{"compound": "InS", "system": "nanosheet, +0.5% biaxial strain in its plane", "method": "HSE06@PBE", "ionisation energy [eV]": 6.17}
{"compound": "Ga2NP", "space_group": "P-6m2, #187", "method": "rev-vdW-DF2", "density [g/cm^3]": 3.812, "mean distance to the closest neighbouring atom [Å]": 2.096, "unit cell dimension a [Å]": 3.630, "average Ga-site bond length (3 nearest neighbors) [Å]": 2.096}
{"compound": "NiZrO3", "space_group": "R3c", "method": "DFT-PBEsol", "largest atomic spin magnetic moment [μB]": 1.370}
{"compound": "AlO3Sc", "space_group": "R3c, #161", "method": "DFT-r2SCAN", "density [g/cm^3]": 4.076, "mean distance to the closest neighbouring atom [Å]": 1.912, "unit cell dimension a [Å]": 5.076, "unit-cell edge length c [Å]": 13.14, "average Sc-site bond length (6 nearest neighbors) [Å]": 2.135, "measured": "AlO3Sc (perovskite, Pnma): density = 4.28 g/cm³"}
{"compound": "CrN3TiW", "space_group": "P3m1, #156", "system": "at 6 GPa", "method": "DFT-PBEsol", "magnetic moment per atom [μB/atom]": 0.31}
{"compound": "AsIn3P2", "space_group": "P3m1, #156", "system": "-1.5% biaxial strain in the (0001) plane", "method": "DFT (LDA)", "minimum optical phonon frequency ω_min at the Γ point (imaginary modes negative) [cm-1]": 41.31}
{"compound": "AlAuIn2Sb4", "space_group": "P-4m2, #115", "system": "on the lattice of In2GaAlSb4", "method": "vdW-DF-cx", "DOS near EF (about ±0.2 eV) [states/eV per atom]": 0.436}
{"compound": "HfO6Pb2Sn", "space_group": "Pmm2, #25", "system": "+1.6% uniaxial strain along [100]", "method": "PET-OMAD-S (machine-learned potential)", "average volume per atom [Å3/atom]": 14.0}
{"compound": "Bi2S2Sb2SeTe3", "system": "nanosheet", "method": "DFT-PBE", "EA [eV]": 4.75}
{"compound": "SrFI", "space_group": "P63/mmc", "method": "DFT-PBEsol", "E_form [eV per atom]": -2.92}
{"compound": "Al2O3", "space_group": "R-3, #148", "method": "MACE-MPA-0 (machine-learned potential)", "E_form [eV per atom]": -3.11, "measured": "Al2O3 (rhombohedral, R-3c): formation enthalpy = -1675.7 kJ/mol (298 K)"}
{"compound": "GeO5W", "space_group": "Pm, #6", "method": "DFT-r2SCAN", "average volume per atom [Å3/atom]": 11.3}